Calculated properties

formula; space group; case; method; remark; result; experimental value
HfRh₂Zn; P4/mmm; -; LDA; -; density of states within about 0.2 eV of the Fermi level 0.142 states/eV per atom; -
BaHfN₂; I4̄2d; -; PBEsol; -; elastic Debye temperature 252.9 K; -
CaCdBi; I4/mmm; -; LDA (VWN); -; density of states within about 0.2 eV of the Fermi level 0.271 states/eV per atom; -
CsRbK2Au2Bi2; Pm; -; mBEEF; -; computed band gap 0.89 eV; -
As₄O₇; P1̄; -; MACE-MPA-0+D3(BJ) (machine-learned potential); -; volume 13.6 Å³ per atom; -
In5AlN3P3; P3m1; -; LDA; doubtful: it includes the strain energy of another functional's geometry; formation energy -0.16 eV per atom; -
germanium disulphide; I4̄2d; +2.4% axial strain in the [110] direction; HLE16; -; computed band gap 3.05 eV; unstrained GeS2 (amorphous): optical gap = 3.15 eV
Fe3GaSn2; P6/mmm; -; LAK; -; net magnetic moment 0.00 μB per atom; -
Rh₃Ru; Pmmm; -; r2SCAN; -; formation energy 0.02 eV per atom; -
Au₂Cs₂Se₄Th; C2/m; keeping the Rb₂ThAu₂Se₄ lattice; r2SCAN+SOC; -; computed smallest direct gap 1.272 eV; -
MgS₂Zn; P3m1; +2% axial strain in the [11̄00] direction; PBEsol+U; -; volume 20.7 Å³ per atom; -
Cu₂LaLuO₂Te₂; P4mm; -; r2SCAN; without LO-TO splitting; highest zone-center phonon frequency 454 cm⁻¹; -
Al₃C₂GaO₂; Fmm2; uniaxially strained by +1.6% along [010], zero transverse strain; HISS; -; "computed smallest direct gap 2.863 eV; energy relative to the unstrained cell 2.758 meV/atom; uniaxial stress, positive in tension 4.837 GPa"; -
As₃In₇P₂Sb₂; R3m; uniaxially strained by -2.25% along [11̄00], zero transverse strain; r2SCAN; -; lowest optical phonon at the zone centre (negative if imaginary) 22.82 cm⁻¹; -
Al₃InO₈Sn; Cm; -; PBEsol; doubtful; hole mass (harmonic mean over directions) 3.616 m_e; -
stannic selenide; R3̄m; -; HSE06+D3(BJ); doubtful; computed band gap 0.76 eV; SnSe2 (CdI2 type, P-3m1): band gap = 0.97 eV (single crystal, 300 K, indirect, forbidden transitions, optical absorption edge)